compound & space group & method & heat of formation [eV per atom] & expt. \\
\hline
ZnW$_{2}$O$_{6}$ & Cc & r2SCAN+U & -1.9 & - \\
K2NiF4-type Sr$_{2}$CoO$_{4}$ & - & r2SCAN meta-GGA & -2.3 & - \\
RbSbO$_{2}$ & C2/c & r2SCAN meta-GGA & -1.6 & - \\
yttrium oxide carbodiimide & P6$_{3}$/mmc & r2SCAN meta-GGA & -2.4 & - \\
MgCr$_{2}$F$_{12}$ & P$\bar{1}$ & r2SCAN+U+rVV10 & -2.6 & - \\
ZnC2S2O6F6 & R-3 & r2SCAN+rVV10 & -1.6 & - \\
BaCo$_{2}$(PO$_{4}$)$_{2}$ & P2$_{1}$/c & r2SCAN+U & -2.4 & - \\
TeO2 & C2/c & r2SCAN+rVV10 & -1.1 & TeO2 (P41212): formation enthalpy = -77.3 kcal/mol (298 K) \\
Ca$_{3}$InP$_{3}$ & Pnma & r2SCAN meta-GGA & -1.2 & - \\
B1 neptunium monoarsenide & - & r2SCAN meta-GGA & -1.4 & - \\
Mg4Te3Se & P-4m2 & r2SCAN+rVV10 & -1.1 & - \\
Na$_{2}$Ba$_{2}$UO$_{2}$S$_{4}$ & P$\bar{1}$ & r2SCAN meta-GGA & -2.3 & - \\
CuTaO$_{3}$ & C2/m & r2SCAN meta-GGA & -2.3 & - \\
potassium strontium orthophosphate & Pnma & r2SCAN meta-GGA & -2.9 & - \\
CuCd2GaTe4 & I-42m & r2SCAN+rVV10 & -0.4 & - \\
CaNi$_{2}$Fe(PO$_{4}$)$_{3}$ & Imma & r2SCAN+U & -2.4 & - \\